LiBi3O4At2 (Amm2), (110) surface, 5.9 Å film | HSE06 hybrid DFT | calculated E$_{g}$ (direct) 2.162 eV
Al5 Co1 Cu1 Pt1, (110)-oriented film, about 8 Å thick | HSE06 hybrid DFT (remark: doubtful) | work function φ 4.66 eV
Ag1 Au1 Sc1 (P4/nmm) | HSE06 hybrid DFT | calculated bandgap 0.00 eV
Ti6IrGe2 (P-62m), neutral Ge vacancy, 27-atom cell, from the pure elements | DFT (PBEsol) | formation enthalpy 3.87 eV
La2Pt3AgSn4 (P-4m2), Ge substituting for Sn (site 2 of 3), 1 in 16 | optB88-vdW (remark: doubtful: it includes the strain energy of another functional's geometry) | energy of substitution -0.19 eV
CaZnGe (P-62m), (10-10) surface, 6.0 Å film | BEEF-vdW | work function φ 3.29 eV
Ta5Rh (Cmmm), (010) surface, 20.3 Å film | MS-PBEl | DOS within ~0.2 eV of E$_{F}$ 0.858 states/eV per atom
S1 Se1 Y1 (P1) | DFT (PBEsol) | bulk modulus K 69 GPa
C4 Cr1 Ta2 Zr1 (C2/m) | r2SCAN meta-GGA | cell volume per atom 11.2 Å3/atom
Mg2 Nb1 O6 Sc1 (R3), oxygen-site chlorine (site 1 of 2), 1 in 24 | DD-r2SCANH | calculated max. energy gap near E$_{F}$ 3.466 eV | calculated energy gap between occupied and unoccupied states 2.802 eV | total magnetization of the cell 1 μ_B | largest atomic spin magnetic moment 0.509 μ_B
Ag6 Co1 Cu6 Ru3 (Pm) | MACE-MPA-0 (machine-learned potential) | bulk modulus K 128 GPa
Cd1 Cu2 In2 Se5 (Cm) | SevenNet-l3i5 (machine-learned potential) | Voigt–Reuss–Hill shear modulus 17.73 GPa | polycrystalline Young's modulus (Hill) 47.79 GPa | Poisson's ratio (Voigt–Reuss–Hill average) 0.348 | polycrystalline P-wave velocity 3.730 km s⁻¹ | shear sound speed (polycrystalline) 1.802 km s⁻¹ | Debye characteristic temperature from elastic data 202.8 K
KNaCd2Sb2 (P-3m1) | PET-OMAD-S (machine-learned potential) | lowest zone-centre optic mode frequency (negative when imaginary) 46.09 cm^-1
Hf3Pd5 (P4/mmm), (110) surface, 12.0 Å film | MACE-MPA-0 (machine-learned potential) | E$_{surf}$ 1.35 J/m^2
Ag1 Sc1 Zn4 (P6$_{3}$mc) | r2SCAN meta-GGA | DOS within ~0.4 eV of E$_{F}$ 0.480 states/eV per atom
Rh2Pt (Pnma), (100) surface, 8.1 Å film | HSE06 hybrid DFT | calculated bandgap 0.00 eV